DFT results

polar o-phase (Pca21) HfO2 (001) film with 6 layers of metal ions and vacuum on both sides, polar axis [001], coverage of 4 H2O per 26 Å² on each face, with 1 H⁺ per 26 Å² shifted from the positive face to the negative face; r²SCAN+rVV10 (remark: not checked against measurements); cation Bader charge averaged over cation layer 1 (layer 1 at the positive polar face) 2.66 e; cation Bader charge averaged over cation layer 2 (layer 1 at the positive polar face) 2.66 e; cation Bader charge averaged over cation layer 3 (layer 1 at the positive polar face) 2.66 e; cation Bader charge averaged over cation layer 4 (layer 1 at the positive polar face) 2.66 e; cation Bader charge averaged over cation layer 5 (layer 1 at the positive polar face) 2.66 e; cation Bader charge averaged over cation layer 6 (layer 1 at the positive polar face) 2.67 e
a free-standing (001) film of 4 cation layers cut from polar orthorhombic (Pca21) Hf0.5Zr0.5O2, polar axis c, Hf and Zr in alternate planes, 1×2 cell, with 1 × (O²⁻ added on the positive face and O²⁻ taken off on the negative face) per 53 Å² cell; r²SCAN+rVV10 (remark: not checked against measurements; it may have no barrier to the lower form; only metastable); cation Bader charge averaged over cation layer 1 (layer 1 at the positive polar face) 2.58 e; cation Bader charge averaged over cation layer 2 (layer 1 at the positive polar face) 2.65 e; cation Bader charge averaged over cation layer 3 (layer 1 at the positive polar face) 2.66 e; cation Bader charge averaged over cation layer 4 (layer 1 at the positive polar face) 2.59 e
substrate-free (-201) film of beta-Ga2O3 (C2/m) made up of 6 cationic layers, 2 HF adsorbed per side per 45 Å², (2×1) surface unit cell, indices of the 12.2 × 3.0 × 5.8 Å bulk cell; r²SCAN+rVV10 (remark: not checked against measurements); average Bader charge per cation in cation layer 1 from each surface, both sides averaged 1.99 e; average Bader charge per cation in cation layer 2 from each surface, both sides averaged 1.96 e; average Bader charge per cation in cation layer 3 from each surface, both sides averaged 1.95 e
freestanding (112)-oriented tetragonal ZrO2 (P42/nmc) thin film with a thickness of 8 cation layers, Miller indices referred to a 3.6 × 3.6 × 5.2 Å cell, under +1.5% biaxial strain, clean surfaces; r²SCAN+rVV10 (remark: not checked against measurements; it may have no barrier to the lower form; only metastable); average Bader charge per cation in cation layer 1 from each surface, both sides averaged 2.59 e; average Bader charge per cation in cation layer 2 from each surface, both sides averaged 2.65 e; average Bader charge per cation in cation layer 3 from each surface, both sides averaged 2.69 e; average Bader charge per cation in cation layer 4 from each surface, both sides averaged 2.69 e